Simulation summary

crystal & system & theory & remark & decimal logarithm of the rate constant for surmounting the barrier (s⁻¹) at T = 25 °C & decimal logarithm of the rate constant for surmounting the barrier (s⁻¹) at T = 250 °C & decimal logarithm of the rate constant for surmounting the barrier (s⁻¹) at T = 600 °C \\
\hline
Si(111):H with one H per top Si & etch step (*Si)SiH(OH)2 → *SiH + Si(OH)2(g) (Si(OH)2 leaving), surface area of 1.15 nm² per cell & transition-state theory on ωB97M-V//r2SCAN+rVV10 & r2SCAN+rVV10 missed its lab check on barriers & -24.2 & -8.3 & 0.2 \\